Calculated properties

Compound; Space group; System; Theory; Remark; Result
Ca3Tl5; Cmcm, no. 63; crystal structure from r2SCAN, cell edges b, a, c in order of increasing length; r²SCAN+SOC + Boltzmann transport with a constant relaxation time; "the same calculation in r2SCAN missed its lab check on Hall coefficients for a constant mean free path; a component's sign depends on the scattering that is assumed"; "ordinary weak-field Hall coefficient at 295 K (negative if electron-like) (field along a) 3.14 ×10⁻¹⁰ m³/C; ordinary weak-field Hall coefficient at 295 K (negative if electron-like) (field along b) 8.55 ×10⁻¹⁰ m³/C; ordinary weak-field Hall coefficient at 295 K (negative if electron-like) (field along c) 2.20 ×10⁻¹⁰ m³/C; ordinary weak-field Hall coefficient at 295 K (negative if electron-like) (averaged over directions) 4.63 ×10⁻¹⁰ m³/C"
amorphous Ta2O5 with 4.7×10¹⁴ OH/cm²; -; "reaction O-H* + Hf(NMe2)4 → O-Hf(NMe2)3* + HNMe2 (Hf(NMe2)4 = tetrakis(dimethylamido)hafnium) at a full inhibitor layer of trimethoxy(propyl)silane (bound by Si(nPr)(OMe)3 + H* → SiC5H13O2* + CH4O; 1.6 per nm²), 1.27 nm² supercell, gas pressure 10 Pa"; transition-state theory on HSE06-D3(BJ)//r²SCAN+rVV10; "not checked against measurements; one patch of a glass that a learned potential made; other bonds change too; the slab has a lower form; with estimated vibrations"; "log10 of the rate constant of the reaction from the adsorbed state in s⁻¹ (250 °C) 11.5; log10 of the reverse rate constant in s⁻¹ (250 °C) 7.4; log10 of the reaction probability per collision (250 °C) -0.1"
O guest atom in an interstitial hole of the asymmetric 70° (10 -6 -4 1)/(8 -6 -2 -9) grain boundary of A3 (hcp) Ru; -; MLFF-screened site, rank 1 out of 137 counting from the most stable, areal solute concentration 0.99 atoms/nm²; LAK + Landauer transport; the same calculation in r2SCAN missed its lab check on pure metals' clean boundaries; "specific resistance added to the clean boundary's 0.024 fΩ m²; specific resistance 0.789 fΩ m²; mean electron reflection probability (incident from the (10 -6 -4 1) grain) 52.6 %; mean electron reflection probability (incident from the (8 -6 -2 -9) grain) 58.3 %; Landauer conductance per area 0.7033 ×10¹⁵ S/m²"
Si(OEt)4 adsorbed on bare bixbyite Y2O3(111); -; adsorbed as the whole molecule, 0.52 per square nanometre; r²SCAN+rVV10; not checked against measurements; adsorption energy (negative if bound) -3.00 eV
H3O⁺-mediated Si–N hydrolysis in the SiN_x cluster model SiF3-NH2 in aqueous acid; -; microsolvated by 3 extra waters, 1 mol/L etchant, associative route; ωB97M-V/C-PCM//B3LYP-D4; "this method missed its lab check; in ωB97M-V/SMD it lies below a neighboring minimum, so is no barrier from that side; probably too high, as the hydronium must stay beside the bond"; Gibbs energy of the second transition state relative to the separated reactants (H transfer, 25 °C) 38.5 kJ/mol
the gas-phase reaction InH3(AsH3) → InH3 + AsH3; -; -; ωB97M(2)//PBE0-D3(BJ); this method missed its lab check; bond dissociation enthalpy at 298 K 33.8 kJ/mol
gaseous S3⁺; -; doublet, rearranged, cation of: trisulfur; ωB97X-D3(BJ); -; "shortest S-S distance 1.942 Å; S-S-S angle 62 degrees"
θ-Al2O3; C2/m; Li migration by the interstitial mechanism, path: the lowest for long-range travel along one line, charge +1; r²SCAN; not checked against measurements; "migration barrier 0.39 eV; migration volume (positive if pressure raises the barrier) 0.8 Å³; slope of the migration barrier with tensile biaxial strain in the (001) plane -32 meV/%; slope of the migration barrier with tensile strain under uniaxial stress along [100] -21 meV/%"
amorphous SiO2 with 4.1×10¹⁴ OH/cm²; -; reaction O-H* + IMe → O* and (IMe·H)* (IMe = 1,3-dimethylimidazol-2-ylidene), 1.45 nm² supercell, gas pressure 10 Pa; transition-state theory on ωB97M-V//r²SCAN+rVV10; "r2SCAN+rVV10 missed its lab check on sticking probabilities; no saddle was found; one patch of a glass that a learned potential made; the product can fall back, so it assumes a further step that takes 1 s; the reference surface relaxed to a lower form; the slab has a lower form"; "log10 of the net rate per site in s⁻¹, ignoring competing reactions (150 °C) 4.4; log10 of the net rate per site in s⁻¹, ignoring competing reactions (250 °C) 4.2; log10 of the net rate per site in s⁻¹, ignoring competing reactions (350 °C) 1.8; log10 of the net rate per site in s⁻¹, ignoring competing reactions (450 °C) -0.2"
H interstitial in amorphous In-Ga-O (In:Ga = 1:5); -; -; HSE06 (relaxed in HSE06); "a learned potential made the glass; not checked against measurements; in r2SCAN it would probably ionise first at some sites"; standard deviation over sites of the lowest single-hop barrier (charge -1, H moves among the metals) 0.31 eV
(100) surface of β-ZrF4; -; reaction Zr(acac)4* → Zr vacancy + Zr(acac)4(g) at a top Zr atom (originally bonded to 6 F), lateral cell area of 1.54 nm²; r²SCAN+rVV10; "not checked against measurements; a state may be metastable; crowded by its periodic images"; desorption energy of the etch product 3.94 eV
bare CoSi2(111), ending in a Si-Co-Si trilayer; -; "Cl atom (in Cl3Ta; bonded to Ta) of reacted TaCl5 (split into Cl3Ta (on Co and Si), Cl (on Si) and Cl (on Co and Si)), coverage 0.91 per nm²"; r²SCAN on r²SCAN+rVV10 geometries; other products may be lower; "Bader charge of Cl (ground state) -0.56 e; Bader charge of Cl (with the core hole, counting its charge) 0.03 e; adsorbate's gain of Bader electrons with the core hole (which overstates the charge transfer) 0.78"